{"compound": "K2Ti4O9", "space_group": "C2/m", "method": "DFT-r2SCAN", "second-order elastic constant C46 [GPa]": -7.9}
{"compound": "Cl6Cs2LiNi", "space_group": "P-3m1", "method": "r2SCAN+U+rVV10", "average volume per atom [Å³ per atom]": 26}
{"compound": "NaSrCoH6", "space_group": "F-43m", "method": "DFT-r2SCAN", "hydrostatic pressure coefficient of the energy gap [meV/GPa]": 11.3, "calculated dE_g/d ln V [eV]": -0.48, "calculated volume deformation potential of the minimum direct band gap [eV]": -0.50, "hydrostatic bulk modulus [GPa]": 42.4}
{"compound": "MgZrRhIn", "space_group": "F-43m", "method": "DFT-r2SCAN", "second-order elastic constant C11 [GPa]": 154, "second-order elastic constant C12 [GPa]": 109, "second-order elastic constant C44 [GPa]": 83.6}
{"compound": "Zr2Mn3Si", "space_group": "P63/mmc", "method": "DFT-r2SCAN", "average atomic basin volume of zirconium from Bader analysis [Å³]": 15.6, "average atomic basin volume of manganese from Bader analysis [Å³]": 15.5, "average atomic basin volume of silicon from Bader analysis [Å³]": 19.6}
{"compound": "As4NiPd3Ti2Zr", "space_group": "Pm", "method": "DFT-r2SCAN", "Zr 4d orbital occupancy per atom": 3.0, "DOS-weighted average of E − E_F over occupied Zr 4d states [eV]": -3.03, "Ti 3d orbital occupancy per atom": 2.9, "DOS-weighted average of E − E_F over occupied Ti 3d states [eV]": -2.24, "Ni 3d orbital occupancy per atom": 8.9, "DOS-weighted average of E − E_F over occupied Ni 3d states [eV]": -2.16}
{"compound": "Sb2ScSr2", "space_group": "Ibam", "method": "r2SCAN+rVV10", "heat of formation [eV/atom]": -1.1}
{"compound": "AgAu2In2", "space_group": "P4/mbm", "method": "DFT-r2SCAN", "CIELAB lightness L*": 93, "CIE 1976 a* coordinate": 0.00, "CIE b*": 0.00, "CIE 1976 a,b chroma": 0.00}
{"compound": "LiCl2", "space_group": "P-1", "method": "r2SCAN + spin-orbit coupling", "r2SCAN-calculated gap including spin-orbit effects [eV]": 3.00}
{"compound": "double perovskite La2LiO6Re", "method": "DFT-r2SCAN", "G-modulus [GPa]": 51.1, "elastic modulus (E) [GPa]": 132, "Poisson ratio (ν)": 0.29, "density [g/cc]": 7.53, "hydrostatic bulk modulus [GPa]": 102, "Ranganathan–Ostoja-Starzewski anisotropy index": 0.70}
{"compound": "Zr5Al3S", "space_group": "P63/mcm", "method": "DFT-r2SCAN", "electric field gradient V_zz at Al [×10²¹ V/m²]": 1.60, "aluminum electric field gradient (EFG) asymmetry parameter": 0.25, "Al NQCC (absolute value) [MHz]": 5.68, "highest zero-field quadrupole resonance frequency of the Al nuclei [MHz]": 1.68, "electric field gradient V_zz at S [×10²¹ V/m²]": -3.04, "sulfur electric field gradient (EFG) asymmetry parameter": 0.00}
{"compound": "Ge2InPd8", "space_group": "Immm", "method": "DFT-r2SCAN", "interband contribution to ε_2 at 3 eV": 9.3, "interband contribution to ε_2 at 5 eV": 6.0}
{"compound": "Ba8CoNb6O24", "space_group": "P-3m1", "method": "r2SCAN+U", "electron density-of-states effective mass [m_0]": 1.1, "effective density of states at the conduction band edge at 300 K [cm^-3]": 2.8e+19, "energy of the next same-spin conduction band above the lowest conduction band [eV]": 0.27, "energy separation to the opposite-spin conduction band minimum [eV]": 0.24, "m_h* [m_0]": 6.8, "valence-band density-of-states effective mass [m_0]": 4.3}
{"compound": "Br2GdO2Tb", "space_group": "P4mm", "method": "r2SCAN+rVV10 shifted to the HSE06 gap", "remark": "4f levels left out", "direct absorption onset at α = 1 μm⁻¹ [eV]": 5.70, "calculated onset–gap separation (E_onset − E_gap) [eV]": 0.14, "direct absorption onset at α = 10 μm⁻¹ [eV]": 6.04, "direct optical absorption coefficient α at λ = 589 nm [per μm]": 0.00, "theoretical maximum power conversion efficiency of a 0.5 μm thick solar cell from direct absorption [%]": 0.0}
{"compound": "YMg3Pd", "space_group": "P21/m", "method": "DFT-r2SCAN", "interband contribution to ε_2 at 0.5 eV": 101, "interband contribution to ε_2 at 0.75 eV": 65, "interband contribution to ε_2 at 1 eV": 48, "interband contribution to ε_2 at 1.25 eV": 31, "interband contribution to ε_2 at 1.5 eV": 22, "interband contribution to ε_2 at 2 eV": 16}
{"compound": "NbNiPd", "space_group": "Cmcm", "method": "DFT-r2SCAN", "Drude plasma energy ħΩ_p [eV]": 4.70, "Fermi velocity v_F (rms) [×10⁵ m/s]": 4.66, "bulk resistivity × electron mean free path [×10⁻¹⁶ Ω m²]": 10.9, "ω_p,min [eV]": 3.51, "ħω_p (max) [eV]": 6.38, "ρλ product along the best axis [×10⁻¹⁶ Ω m²]": 6.15}